Calculated properties

Q: What does CHGNet 0.3.0 (machine-learned potential) give for Sr₂HfZrO₆ [I4/m] (-0.5% biaxial strain in the (001) plane)?
A: The elastic strain energy is 0.505 meV per atom and the mean biaxial stress (tension positive) is -1.163 GPa.

Task: estimate the DFT-PBEsol result for In₃GaTe₃Se [Immm] (+0.8% uniaxial strain along [100]) (remark: doubtful).
Answer: elastic strain energy 0.497 meV per atom

Q: What does PET-OMAD-S (machine-learned potential) give for BiIn₃O₆ [R3] (+1% uniaxial strain along [11-20])?
A: The elastic strain energy is 0.613 meV per atom and the stress along the uniaxial loading direction (positive for tension) is 1.473 GPa.

Task: estimate the SCAN result for LiF₂H [R3̄m] (-2% biaxial strain in the (0001) plane).
Answer: elastic strain energy 2.918 meV per atom and mean biaxial stress (tension positive) -2.168 GPa

Task: estimate the DFT-PBEsol result for Pb₂HfTiO₆ [Pmm2] (+0.5% biaxial strain in the (001) plane).
Answer: elastic strain energy 0.486 meV per atom and mean biaxial stress (tension positive) 1.100 GPa

Task: estimate the DFT (LDA) result for Sn₂GeTe₃ [P3̄m1] (+2.4% uniaxial strain along [1-100]).
Answer: elastic strain energy 1.460 meV per atom and stress along the uniaxial loading direction (positive for tension) 0.799 GPa

Task: estimate the SevenNet-0 (machine-learned potential) result for Ga₂AlP₃ [Cc] (+2.25% uniaxial strain along [001], other dimensions held).
Answer: elastic strain energy 3.915 meV per atom and stress along the uniaxial loading direction (positive for tension) 2.674 GPa

Task: estimate the DFT-r2SCAN result for Ba₂TiSnO₆ [P4/mmm] (+2% uniaxial strain along [001], other dimensions held).
Answer: elastic strain energy 4.247 meV per atom and stress along the uniaxial loading direction (positive for tension) 5.370 GPa

Q: What does GFN1-xTB (tight binding) give for a sheet of ZrMoS4 (+2% biaxial strain in its plane)?
A: The elastic strain energy is 8.500 meV per atom and the mean in-plane stress (σxx + σyy)/2 (negative in compression) is 1.865 N/m.

Task: estimate the MACE-MPA-0+D3(BJ) (machine-learned potential) result for ordered Ga₀.₅Al₁.₅O₃ [R3̄] (+2% biaxial strain in the (0001) plane, other dimensions held).
Answer: elastic strain energy 12.96 meV per atom and mean biaxial stress (tension positive) 10.48 GPa

Task: estimate the GFN1-xTB (tight binding) result for ordered InP₀.₅As₀.₅ [P4̄m2] (+1.5% shear strain between [110] and [001]).
Answer: elastic strain energy 0.447 meV per atom and tangential stress 0.361 GPa

Task: estimate the GFN1-xTB (tight binding) result for ZnCdGa₄O₈ [F4̄3m] (-3% biaxial strain in the (001) plane).
Answer: elastic strain energy 6.476 meV per atom and mean biaxial stress (tension positive) -3.045 GPa

Q: What does SevenNet-l3i5 (machine-learned potential) give for K₂CoI₄ [P2₁/m] (+1.6% biaxial strain in the (001) plane)?
A: The elastic strain energy is 0.726 meV per atom and the mean biaxial stress (tension positive) is 0.167 GPa.

Q: What does DFT-r2SCAN give for low-temperature argyrodite Ag₈SnSe₆ (+3% biaxial strain in the (001) plane, other dimensions held)?
A: The elastic strain energy is 11.46 meV per atom and the mean biaxial stress (tension positive) is 2.545 GPa.

Q: What does GFN1-xTB (tight binding) give for h-BN [P6₃/mmc] (-2.4% uniaxial strain along [11-20], other dimensions held)?
A: The elastic strain energy is 14.57 meV per atom and the stress along the uniaxial loading direction (positive for tension) is -21.66 GPa.

Task: estimate the PET-OMAD-S (machine-learned potential) result for In₄NPAs₂ [Pm] (+1.2% uniaxial strain along [010]).
Answer: elastic strain energy 0.922 meV per atom and stress along the uniaxial loading direction (positive for tension) 0.985 GPa

Q: What does rev-vdW-DF2 give for TlBiMo2O6 [Pmm2] (+3% biaxial strain in the (100) plane) (remark: doubtful)?
A: The elastic strain energy is 21.61 meV per atom.

Q: What does rigid-ion Morse (force field) give for ZrGe₂SiO₈ [Cmmm] (-0.8% biaxial strain in the (001) plane)?
A: The elastic strain energy is 2.134 meV per atom and the mean biaxial stress (tension positive) is -4.351 GPa.

Q: What does DFT-PBE give for ordered W₀.₅Mo₀.₅O₃ [Cmm2] (-3% uniaxial strain along [001])?
A: The elastic strain energy is 2.779 meV per atom and the stress along the uniaxial loading direction (positive for tension) is -1.710 GPa.

Q: What does Stillinger-Weber (force field) give for ordered ZnS₀.₅Te₀.₅ [R3m] (+2.25% uniaxial strain along [0001], other dimensions held)?
A: The elastic strain energy is 4.639 meV per atom and the stress along the uniaxial loading direction (positive for tension) is 2.688 GPa.

Task: estimate the DFT-PBEsol result for stannite Cu₂CdSnSe₄ (+2% uniaxial strain along [110]).
Answer: elastic strain energy 1.773 meV per atom and stress along the uniaxial loading direction (positive for tension) 1.240 GPa

Task: estimate the DFT-PBEsol result for Ge₇Si₅ [P3m1] (+3% biaxial strain in the (10-10) plane).
Answer: elastic strain energy 19.72 meV per atom and mean biaxial stress (tension positive) 4.737 GPa

Q: What does rev-vdW-DF2 give for PHF₂ [P2₁2₁2₁] (+2% biaxial strain in the (001) plane)?
A: The elastic strain energy is 0.670 meV per atom and the mean biaxial stress (tension positive) is 0.417 GPa.

Q: What does DFT-PBEsol give for MgGeN2 [P3m1] (+0.8% biaxial strain in the (0001) plane)?
A: The elastic strain energy is 1.400 meV per atom and the mean biaxial stress (tension positive) is 2.445 GPa.